Simulation summary

Q: What does rev-vdW-DF2 give for rhombohedral As<sub>2</sub>Te<sub>2</sub>Se in R-3m?
A: The total magnetic moment per atom is 0.0 μ_B/atom.

Q: What does r2SCAN meta-GGA give for ferroelectric KH<sub>2</sub>PO<sub>4</sub>?
A: The modulus of elasticity in shear is 17 GPa and the E is 42 GPa.

Q: What does HSE06 hybrid DFT give for orthorhombic Li<sub>2</sub>MgO<sub>2</sub> in Pmma?
A: The calculated smallest direct band-gap energy E<sub>g</sub>,dir is 5.80 eV, the ρ is 2.32 g/cc and the ΔE vs. competing phases is 79 meV per atom.

Task: estimate the r2SCAN+rVV10 result for tetragonal HfGaSb in P4/nmm.
Answer: formation energy -0.4 eV per atom

Task: estimate the r2SCAN meta-GGA result for Cs3Y2I9 in P63/mmc.
Answer: formation energy -1.7 eV per atom

Task: estimate the r2SCAN meta-GGA result for the (101) face of monoclinic Ti<sub>9</sub>N<sub>7</sub> in C2/m.
Answer: γ<sub>surf</sub> 2.0 J m⁻²

Task: estimate the the study of adsorption in HSE06+D4 (starting from r2SCAN's structures) result for the (0001) face of trigonal AgScTi<sub>2</sub>Te<sub>6</sub> in P-31m.
Answer: adsorption energy of hydrogen from HSE06 with the D4 dispersion correction 0.84 eV, CO adsorption energy (HSE06+D4) -0.67 eV and HSE06+D4 adsorption energy difference ΔE_H* − ΔE_CO* 1.52 eV

Q: What does HSE06 hybrid DFT give for tetragonal GeAs<sub>2</sub>Se<sub>4</sub> in P4<sub>2</sub>/m?
A: The calculated smallest direct band-gap energy E<sub>g</sub>,dir is 2.51 eV and the calculated band gap with SOC is 2.27 eV.

Task: estimate the r2SCAN meta-GGA result for SnGe7 in P63mc.
Answer: formation energy 0.0 eV per atom

Task: estimate the r2SCAN+rVV10 result for cubic SrCa<sub>3</sub>Se<sub>4</sub> in Pm-3m.
Answer: formation energy -2.3 eV per atom

Task: estimate the r2SCAN+rVV10 result for rhombohedral HgCd<sub>4</sub>S<sub>5</sub> in R3m.
Answer: V/N 25 A^3/atom

Task: estimate the r2SCAN+rVV10 result for the (111) face of cubic Nb<sub>3</sub>Ru in Fm-3m.
Answer: work function 3.7 eV